Relaxed structures from a DFT study of an O vacancy near the interface of Hf0.5Zr0.5O2/SiO2 on Si(001)

They can include metastable forms and reference structures, such as a clean host or a free molecule. Learned potentials proposed many of the starting structures, and made any amorphous part.

A periodic cell (H8Hf34O259Si244Zr32), relaxed in HSE06:
577
Lattice="10.8885 10.8885 0 -10.8885 10.8885 0 1.0861 -0.355 38.0228" pbc="T T T"
O -2.559 8.12 0.209
O -8.033 13.616 0.167
O 2.862 13.622 0.157
O -2.562 19.002 0.209
Si -1.424 9.28 0.259
Si -6.857 14.74 0.293
Si 4.037 14.747 0.294
Si -1.423 20.159 0.264
Si 1.595 1.734 0.438
Si 2.012 7.065 0.378
Si -6.776 9.401 0.441
Si 4.116 9.398 0.435
Si 1.605 12.621 0.417
Si 2.014 17.953 0.384
Si -3.678 6.981 0.499
Si -3.681 17.862 0.492
Si -1.703 3.579 0.63
Si -3.382 12.689 0.577
Si 7.513 12.692 0.588
Si -1.708 14.465 0.619
Si 0.247 8.16 1.544
Si -8.057 10.949 1.636
Si 2.836 10.951 1.627
Si 0.247 19.043 1.551
Si 3.028 5.466 1.719
Si 5.643 8.194 1.749
Si -2.405 10.91 1.716
Si 8.486 10.907 1.72
Si -5.214 13.673 1.665
Si 5.676 13.677 1.667
Si 3.03 16.355 1.724
Si -2.573 5.394 1.806
Si -5.246 8.198 1.753
Si -2.575 16.277 1.802
Si 0.105 2.769 1.873
Si 0.107 13.653 1.852
Si -1.095 6.804 2.997
Si -9.358 9.537 3.006
Si 1.533 9.541 2.999
Si -6.613 12.273 2.988
Si 4.276 12.274 2.984
Si -1.098 17.686 2.997
Si 1.565 4.166 3.076
Si -6.541 6.805 3.131
Si 4.346 6.804 3.127
Si -3.849 9.577 3.052
Si 7.039 9.573 3.05
Si 1.562 15.05 3.068
Si -1.103 1.293 3.2
Si -3.959 4.115 3.162
Si -1.1 12.186 3.19
Si -3.961 15.001 3.16
Si -2.538 2.712 4.439
Si 0.217 5.498 4.443
Si -7.973 8.194 4.389
Si -2.477 8.171 4.374
Si 2.916 8.196 4.383
Si -5.254 10.921 4.389
Si 5.634 10.919 4.385
Si -7.955 13.635 4.385
Si -2.535 13.601 4.435
Si 2.931 13.633 4.38
Si 0.216 16.38 4.44
Si -2.479 19.056 4.373
Si -5.242 5.472 4.54
Si -10.629 10.839 4.502
Si 0.26 10.842 4.494
Si -5.242 16.359 4.537
Si -1.153 4.097 5.772
Si 4.258 4.087 5.808
Si -3.827 6.84 5.805
Si 1.574 6.853 5.781
Si -6.599 9.547 5.762
Si -1.146 9.504 5.796
Si 4.288 9.547 5.76
Si -9.279 12.264 5.79
Si -3.901 12.258 5.781
Si 1.609 12.264 5.787
Si 6.984 12.255 5.78
Si -1.153 14.983 5.772
Si 4.254 14.973 5.804
Si -3.828 17.727 5.805
Si 1.571 17.735 5.78
Si -1.149 20.387 5.799
Si 0.216 2.733 7.131
Si 2.915 5.48 7.136
Si -5.223 8.195 7.138
Si 5.664 8.195 7.136
Si -2.519 10.892 7.114
Si 8.364 10.888 7.113
Si -5.244 13.622 7.143
Si 0.216 13.62 7.131
Si 5.637 13.619 7.139
Si 2.912 16.363 7.136
Si -2.493 5.452 7.164
Si 0.213 8.166 7.166
Si -7.933 10.91 7.162
Si 2.954 10.91 7.159
Si -2.492 16.34 7.165
Si 0.21 19.047 7.166
Si -1.171 1.365 8.472
Si -3.889 4.084 8.493
Si 1.565 4.121 8.485
Si -6.591 6.812 8.489
Si -1.139 6.812 8.534
Si 4.299 6.816 8.493
Si -9.314 9.53 8.497
Si 1.576 9.536 8.501
Si 7.028 9.55 8.502
Si -3.854 9.551 8.498
Si -6.568 12.269 8.525
Si -1.168 12.256 8.477
Si 4.316 12.268 8.525
Si -3.883 14.975 8.501
Si 1.564 15.005 8.49
Si -1.141 17.696 8.539
Si 2.958 2.792 9.831
Si 0.173 10.875 9.831
Si 11.059 10.869 9.823
Si 8.346 13.597 9.849
Si 2.954 13.673 9.838
Si -5.24 5.447 9.859
Si 0.215 5.447 9.882
Si 5.654 5.452 9.864
Si -7.933 8.182 9.859
Si -2.516 8.182 9.875
Si 2.957 8.187 9.861
Si 8.367 8.18 9.878
Si -5.186 10.913 9.869
Si 5.694 10.912 9.872
Si -2.533 13.602 9.86
Si 0.215 16.331 9.888
Si 1.566 1.383 11.059
Si 1.565 12.271 11.079
Si -1.204 4.089 11.182
Si -3.897 6.819 11.211
Si 1.589 6.826 11.216
Si 6.992 6.822 11.225
Si -6.522 9.53 11.195
Si 4.359 9.536 11.208
Si -1.195 14.979 11.206
Si 1.59 17.709 11.221
Si 4.319 4.111 11.269
Si -1.179 9.542 11.264
Si 9.707 9.54 11.261
Si -3.856 12.25 11.287
Si 7.028 12.247 11.287
Si 4.317 14.994 11.27
Si 0.169 2.655 12.411
Si -7.909 10.982 12.381
Si 2.968 10.976 12.41
Si 0.181 13.546 12.444
Si -2.548 5.466 12.563
Si 2.969 5.523 12.605
Si -5.199 8.172 12.635
Si 0.222 8.175 12.577
Si 5.686 8.181 12.647
Si -2.542 16.363 12.581
Si 2.969 16.402 12.61
Si 0.221 19.064 12.575
Si 8.331 10.849 12.697
Si -2.554 10.852 12.698
Si -5.208 13.623 12.655
Si 5.677 13.619 12.657
Si 1.522 4.045 13.68
Si -9.206 9.611 13.713
Si 1.668 9.603 13.75
Si 1.537 14.935 13.723
Si -1.161 6.818 13.923
Si -6.608 12.207 13.92
Si -1.1 12.212 13.932
Si 4.279 12.208 13.935
Si 9.79 12.216 13.912
Si -1.152 17.718 13.946
Si -3.871 15.016 14.02
Si 7.02 15.014 14.014
Si -6.62 6.904 14.055
Si 4.254 6.921 14.063
Si -3.881 9.478 14.149
Si 7.012 9.481 14.164
Si 2.614 2.528 15.04
Si 0.572 0.188 15.128
Si 0.045 5.179 15.05
Si 2.622 13.407 15.085
Si 0.046 16.073 15.077
Si -2.161 2.97 15.177
Si -7.602 8.768 15.183
Si 3.283 8.784 15.227
Si -5.792 10.402 15.22
Si 5.102 10.408 15.233
Si 0.56 11.07 15.169
Si -2.164 13.861 15.186
Si -5.02 5.747 15.336
Si 5.863 5.764 15.322
Si -2.647 7.845 15.465
Si 8.249 7.851 15.498
O 1.566 1.399 15.591
O 1.562 12.28 15.6
O -1.044 4.083 15.655
O -1.053 14.979 15.667
O -3.826 6.766 15.775
O 7.068 6.768 15.768
H 0.835 5.802 16.134
H 0.817 16.692 16.177
O 3.03 3.389 16.355
O 3.035 14.192 16.445
O -2.722 13.096 16.515
O 8.157 13.098 16.505
O 0.307 21.11 16.505
O 0.327 10.259 16.577
H -5.52 10.824 16.623
H 5.379 10.836 16.634
O 2.485 19.511 16.636
O 5.159 5.388 16.74
O 2.511 8.681 16.702
O 5.182 16.224 16.753
O -1.968 8.106 16.945
O -1.997 18.976 17.004
Si 1.286 20.232 17.474
Si 1.298 9.377 17.551
Si 2.58 3.417 17.906
O -0.847 5.933 17.986
Si -3.022 13.592 18.024
Si 7.881 13.578 18.023
Si 2.568 14.267 17.991
O 6.451 14.336 18.002
O -4.422 14.4 17.953
O 1.067 4.018 18.067
O 1.058 14.893 18.106
Si -5.566 15.52 18.146
O -0.862 16.817 18.053
Si -1.092 7.521 18.191
O 0.348 8.253 18.217
Si 5.324 15.482 18.173
Si -1.089 18.408 18.237
O 0.352 19.135 18.198
O -1.666 3.499 18.473
O -8.241 12.799 18.452
O -1.672 14.374 18.506
O 3.82 4.207 18.616
Si -0.391 4.514 18.633
O -8.92 10.268 18.605
O 2.608 12.799 18.634
O 1.962 10.267 18.727
O 3.819 15.081 18.655
Si -0.398 15.389 18.682
O 7.612 12.322 18.975
O -3.377 12.351 18.964
O -4.942 5.514 19.35
O 5.938 5.552 19.329
Si -8.827 11.661 19.409
O -1.862 7.752 19.624
Si 2.025 11.643 19.584
O -1.785 18.688 19.705
O 0.565 1.275 19.825
O -4.257 10.082 20.009
O 6.734 10.061 20.013
O 0.51 12.102 19.966
O -0.187 4.729 20.213
Si -3.398 11.439 20.286
Si 7.609 11.413 20.297
O -0.185 15.6 20.26
O -1.823 11.137 20.581
O 9.193 11.107 20.577
O -7.923 11.498 20.727
Si -4.522 16.073 20.85
Si -4.525 5.162 20.877
O 2.889 11.488 20.933
Si -0.4 1.021 21.073
O -3.073 15.442 21.146
O -3.081 4.504 21.158
Si -1.671 7.984 21.223
Si -0.538 11.899 21.155
Hf -4.9 8.775 21.328
Hf 6.014 8.788 21.318
Si -1.662 18.894 21.314
O 6.343 6.654 21.549
O -5.615 15.028 21.473
O 5.245 15.048 21.526
O -4.516 6.635 21.564
O -0.482 8.93 21.582
O 7.097 12.114 21.648
O -3.928 12.161 21.623
O 3.289 5.782 21.708
O -6.757 8.184 21.663
Zr -1.164 4.469 21.84
O 3.202 16.635 21.802
O -0.561 19.889 21.806
O -0.785 2.388 21.927
Zr -1.177 15.33 21.882
O 4.161 8.253 21.961
O -3.007 8.537 22.041
O -0.864 13.29 21.98
O 2.794 3.189 22.132
O -1.542 6.572 22.072
O 7.845 8.539 22.083
O -1.538 17.474 22.134
Si 3.875 4.367 22.214
O 1.565 7.672 22.213
O 1.592 18.651 22.209
O 0.431 0.337 22.3
O 2.818 14.042 22.286
Si 3.865 15.257 22.306
Si 3.036 7.193 22.433
O 0.109 11.15 22.44
Si 3.064 18.127 22.394
O 5.487 10.234 22.613
Hf -7.873 11.962 22.63
O -5.401 10.164 22.671
Hf 3.087 11.942 22.855
O 0.391 4.801 23.186
Zr 0.684 9.213 23.161
O 0.373 15.665 23.242
Zr 0.778 20.155 23.213
O 2.583 9.955 23.327
Zr -3.285 6.65 23.364
O -8.165 10.035 23.387
Zr -3.31 17.512 23.385
Hf -4.361 11.768 23.517
Hf 6.598 11.758 23.538
O -6.173 12.679 23.554
O 4.895 12.805 23.576
O 1.637 1.86 23.833
O 1.529 12.707 23.811
O 3.848 4.563 23.876
O -4.415 5.029 23.893
O -4.445 15.888 23.885
Hf -0.411 1.591 23.968
O -2.021 4.89 23.986
O -2.51 12.85 24.033
O 8.439 12.883 24.022
O 3.834 15.463 23.968
O -2.049 15.771 23.993
O 3.362 7.193 24.103
O -4.971 7.635 24.131
O 5.883 7.6 24.131
Hf -0.496 12.376 24.094
O 3.414 18.183 24.069
Hf 1.852 3.865 24.223
Zr 4.457 9.19 24.157
Hf 1.81 14.705 24.275
Zr -6.349 9.289 24.36
O 0.594 7.831 24.728
O 10.643 10.662 24.747
O 0.609 18.735 24.742
Zr -0.437 6.028 24.794
O -2.121 7.442 24.826
O -0.323 10.523 24.817
Zr -0.465 16.936 24.788
O -2.164 18.336 24.847
O -4.413 10.187 24.933
O 6.196 10.199 24.949
Hf 5.024 5.912 25.058
O 3.629 11.306 25.089
Zr -3.413 14.508 25.078
Zr 7.535 14.517 25.071
Hf 5.052 16.837 25.051
O 0.088 3.091 25.307
O -6.944 11.077 25.373
O 0.067 13.882 25.422
O 1.415 5.503 25.488
O 6.589 12.6 25.54
O -4.404 12.657 25.486
O 1.371 16.368 25.529
Zr 4.563 13.13 25.728
Zr -6.421 13.089 25.785
O 2.66 3.074 25.958
O 2.708 13.9 25.999
O -5.354 14.929 26.048
O 5.619 14.931 26.019
Hf 2.173 7.351 26.073
O 3.698 8.854 26.057
Hf 2.169 18.216 26.094
O -7.15 8.725 26.225
O -4.205 6.314 26.395
O 6.702 6.268 26.382
O 3.767 6.095 26.595
O 8.632 9.764 26.559
O 3.752 16.904 26.567
O -1.006 6.034 26.708
Zr -3.582 10.729 26.685
O -1.113 16.847 26.662
Hf -2.578 7.609 26.809
Hf 8.297 7.576 26.847
Hf -0.514 10.173 26.837
Hf 10.552 10.452 26.82
Zr 6.839 10.638 26.799
O 1.471 0.772 26.886
O 1.333 9.145 26.905
Zr 2.914 10.571 26.891
O 1.242 11.69 26.924
O -1.687 11.877 26.907
O -2.868 3.79 26.97
O -2.948 14.619 26.975
O 1.271 20.017 26.952
O -0.94 1.472 27.108
Zr -7.844 10.481 27.108
Hf 0.948 2.711 27.211
Hf 1.022 13.655 27.289
O 4.662 11.868 27.369
O 6.551 8.811 27.616
O -4.082 8.961 27.612
O -6.543 12.156 27.566
O -0.881 8.244 27.828
Zr -4.356 4.968 27.954
Zr -4.415 15.833 27.972
O 1.872 6.906 28.111
O 1.933 17.801 28.13
O -0.948 18.764 28.098
O 7.255 12.055 28.207
O -0.574 14.662 28.204
O -0.491 3.898 28.285
O -3.835 12.012 28.282
O 2.219 3.793 28.408
Hf -2.149 13.263 28.372
Hf 8.873 13.382 28.446
O 2.266 14.759 28.423
Zr 3.362 5.502 28.594
O -2.789 6.232 28.592
O 4.929 14.654 28.568
Zr 3.422 16.451 28.601
O -2.868 17.04 28.624
O 4.858 3.83 28.662
Hf -0.888 5.821 28.784
Hf -0.952 16.672 28.798
O -5.631 6.522 28.872
O 5.197 6.478 28.918
O 2.762 9.788 28.909
O 10.585 10.322 28.907
O -0.246 10.419 28.923
Zr 0.866 8.591 29.016
O -8.206 9.7 29.043
Zr 0.769 19.375 29.056
Zr 5.601 12.818 29.242
Zr -5.416 12.821 29.259
O 0.919 1.848 29.442
Hf -5.057 8.465 29.389
O 0.981 12.805 29.403
O -3.602 14.325 29.442
Hf 5.771 8.386 29.452
O 7.316 14.373 29.465
O -5.594 10.485 29.61
O 5.396 10.51 29.672
O 3.755 12.438 29.962
O 0.074 7.052 30.098
O -7.2 12.402 30.128
O 0.152 17.762 30.171
Hf 2.317 2.992 30.293
O -1.636 12.73 30.259
O 9.241 12.752 30.33
Hf 2.401 13.908 30.295
O -3.497 8.293 30.442
O 2.805 5.159 30.454
O 7.376 8.253 30.45
O 2.953 16.022 30.479
Hf -7.306 10.352 30.643
Hf 3.597 10.403 30.567
Zr 0.012 11.431 30.631
Zr 10.864 11.354 30.655
O -1.318 4.658 30.803
O -1.331 15.512 30.812
O 0.95 9.399 30.94
O -6.393 8.515 30.985
O 4.406 8.526 30.956
O 0.806 20.215 30.969
O -5.055 13.405 31.344
O 5.854 13.425 31.318
Zr -2.99 14.14 31.439
Zr 7.926 14.146 31.475
O 1.892 0.802 31.731
O 1.994 11.783 31.669
O 1.073 14.588 31.72
O 1.048 3.684 31.769
Si -0.307 4.52 32.042
Si -3.168 8.45 32.011
Si 7.703 8.431 32.017
Si -0.301 15.379 32.039
O 3.502 3.432 32.13
O -3.789 4.959 32.16
Hf 0.277 7.918 32.199
O 3.518 14.286 32.164
O -3.813 15.837 32.154
Hf 0.247 18.732 32.232
O 2.4 7.254 32.335
O -1.706 7.897 32.265
O -0.99 11.009 32.339
O 2.412 18.117 32.334
O -1.736 18.737 32.284
O -3.418 9.99 32.408
O 7.458 9.972 32.414
O 9.863 11.013 32.369
Zr 2.516 5.219 32.557
O 0.345 5.863 32.637
Si -6.087 13.507 32.598
Si 4.852 13.511 32.603
Zr 2.523 16.093 32.567
O -3.041 12.623 32.681
O 7.807 12.62 32.714
O 0.344 16.695 32.703
O -4.352 7.617 32.835
O 6.497 7.613 32.83
O -7.663 9.844 32.801
O 3.229 9.875 32.767
O 4.735 5.979 33.033
Hf -6.799 7.963 33.023
Hf 4.068 7.991 33.023
Si -2.454 11.163 32.998
Si 8.399 11.158 33.019
O -6.681 12.043 32.997
O 4.289 12.032 32.982
O 4.766 16.863 33.049
Si -8.171 11.358 33.103
Si 2.776 11.398 33.064
O -1.114 3.64 33.173
Si -4.477 5.971 33.18
Si 6.383 5.962 33.173
O -1.081 14.48 33.167
O -5.481 14.218 33.937
O 5.451 14.224 33.941
O 0.297 8.74 34
O 0.291 19.608 34.007
O 1.916 0.767 34.437
O 1.944 11.704 34.379
O 2.418 5.265 34.509
O 2.455 16.141 34.516
O -3.669 5.862 34.59
O -2.604 10.998 34.621
O 8.253 10.985 34.64
O -3.687 16.754 34.581
Si -0.89 3.462 34.828
Si -0.883 14.344 34.822
O 3.434 7.666 34.887
O 3.445 18.546 34.894
O 0.628 2.893 35.175
O 0.639 13.789 35.181
O -1.613 7.483 35.33
O -2.08 13.42 35.349
O 8.803 13.419 35.343
O -1.616 18.363 35.338
O 3.481 2.539 35.436
O -1.234 4.93 35.395
Si -0.129 8.177 35.442
O 3.499 13.449 35.422
O -1.246 15.816 35.37
Si 2.458 6.52 35.527
Si 1.974 12.856 35.529
Si -5.782 13.69 35.463
Si 5.122 13.707 35.468
Si 2.472 17.4 35.532
Si -0.127 19.046 35.45
Si 1.955 1.953 35.551
Si -2.384 6.081 35.568
Si -3.063 12.16 35.644
O -4.675 12.481 35.593
O 6.21 12.488 35.617
Si -2.395 16.963 35.557
Si 7.82 12.161 35.656
O 0.958 7.049 35.825
O 0.963 17.914 35.82
O -0.094 9.256 36.686
O -5.454 14.688 36.712
O 5.444 14.708 36.716
O -0.083 20.127 36.692
O 1.867 1.272 37.017
O 2.886 5.942 36.984
O 1.894 12.151 36.986
O 2.891 16.826 36.992
O -3.014 6.024 37.062
O -2.733 11.702 37.147
O -3.018 16.901 37.056
H 5.849 9.616 37.248
O 8.165 11.709 37.156
H -0.136 3.641 37.321
H -5.045 9.621 37.253
H -0.149 14.536 37.31
O -6.776 7.918 37.992
O 4.115 7.916 37.986
